Q: What does SevenNet-l3i5 (machine-learned potential) give for Cu3Pd3TiY (Pm, No. 6)?
A: The volume per atom is 16 Å³/atom.

Q: What does hybrid DFT (HSE06) give for Rb3RhCl5F (Cm)?
A: The theoretical electronic band gap is 3.6 eV.

Task: estimate the DFT (r2SCAN) result for Cd_In in Ag3InMg4 (P4/mmm, No. 123) (1/4 substitution).
Answer: energy of substitution 0.0 eV

Task: estimate the DFT-PBEsol result for the (010) surface of LiCaGaN2 (P21/c) (3.4 Å film).
Answer: ionization potential (IP) 4.1 eV

Q: What does optPBE-vdW give for a (001)-oriented film of GaPdSc (thickness ≈ 8 Å, Al substituted for the outermost Ga)?
A: The theoretical electronic band gap is 0.0 eV.

Q: What does DFT-PBEsol give for a RhW(101) slab (P4/mmm, No. 123) (film 4.5 angstroms in thickness)?
A: The specific surface energy is 2.8 J m-2.

Task: estimate the AM05 result for Cd_Mg (next to 10 Mg) in CaMg11Pd (C2/m, No. 12) (9.09% Cd-doped).
Answer: near-Fermi-level density of states (DOS, window half-width ≈ 0.4 eV) 0.463 states/eV per atom

Q: What does optPBE-vdW give for an Al2Ga2InSb5(010) slab (Cm, No. 8) (film 4.4 angstroms in thickness)?
A: The electron affinity χ is 3.9 eV.